Calculated properties

When an AuCu2(11-20) slab (P-3m1) (film thickness 6.8 Å) is calculated with PET-OMat-S (machine-learned potential), the γ_surf is 1.19 J m⁻².
When Al2CoIr (P4/mmm) is calculated with GGA-PBEsol, the formation energy per atom is -0.79 eV/atom.
We ran GGA-PBE on an ordered Ba0.5Sr0.5HfO3(100) slab (I-42m) (film thickness 11.7 Å) and found that its conduction band minimum below the vacuum level is 2.13 eV.
We ran r²SCAN on ordered W0.5Mo0.5Si2 (Imma) and found that its density of states N(E) averaged over approximately EF ± 0.4 eV is 0.093 states/eV per atom.
When a neutral Zr vacancy in ZrAl3 (C2/m) (32-atom cell) is calculated with LDA, the density of states N(E) averaged over approximately EF ± 0.4 eV is 0.309 states/eV per atom.
When the (100) facet of LaSi (lanthanum monosilicide) (Cmcm) (film thickness 9.2 Å) is calculated with GGA-PBE, the γ_surf is 1.23 J m⁻².
When a L12 Pt3Ti(111) slab (film thickness 11.3 Å) is calculated with r²SCAN, the mean nearest-neighbour (NN) spacing is 2.669 angstrom, the extent of the slab's atomic coordinates along the surface normal is 9.053 angstrom and the shortest interatomic distance d_min is 2.604 angstrom.
When a neutral In-on-Sc antisite in YSc2In2N5 (R-3m) (30-atom cell) is calculated with HSEsol, the theoretical largest gap near EF is 2.808 eV and the theoretical energy gap between occupied and unoccupied states is 2.808 eV.
When GaAlN2 (Cm) (under -3.6% of biaxial strain in the (100) plane ({0001} on the underlying hexagonal axes)) is calculated with HSE, the theoretical largest gap near EF is 4.287 eV and the theoretical energy gap between occupied and unoccupied states is 4.287 eV.
When a neutral Al vacancy (site 6 of 6) in TaNb2MoAl12 (Pmmm) (32-atom cell) is calculated with r²SCAN, the density of states N(E) averaged over approximately EF ± 0.4 eV is 0.259 states/eV per atom.
When V_Ge⁰ (site 2 of 2) in ordered Ge2.5Si0.5N4 (I-4) (calculated in a cell of 28 atoms) is calculated with GGA-PBE, the mean radial shift ⟨Δr⟩ of the defect's first neighbours (negative if inward) is 0.034 angstrom and the maximum displacement of a host atom from its unrelaxed position is 0.141 angstrom.
When a freestanding sheet of AlGa4In7Se10Te2 is calculated with PET-OMat-S (machine-learned potential), the formation energy per atom is -0.51 eV/atom.
When ordered Sb2Se0.5STe1.5 (P1) is calculated with PBE+D3(BJ), the enthalpy of mixing ΔH_mix from the P1 end members Sb4S3Te3 and Sb4Se3Te3 is 0.026 meV per atom.
We ran PBE+D3(BJ) on a freestanding sheet of Sb2Se2Te (R3m) (1L nanosheet) (remark: doubtful) and found that its conduction band minimum below the vacuum level is 4.67 eV.
When P_S (4-fold site) in AgS3Ta (Cmcm) (x_P = 8.33%) is calculated with GGA-PBE, the a is 3.366 angstrom, the unit cell dimension b is 14.40 angstrom, the c-axis length is 7.751 angstrom, the average bond length at the dopant site (4 nearest neighbors) is 2.495 angstrom and the change in average atomic volume is -0.558 %.
When the (001) facet of LaB12 (lanthanum dodecaboride) (Fm-3m) (film thickness 7.6 Å) is calculated with PBE+D3, the theoretical VBM–CBM gap is 0.00 eV.